DFT results

1. Au4 Ti1 [I4/m], [110] axis strained by +3%, remaining dimensions unchanged: HSE06 theoretical VBM–CBM gap 0.00 eV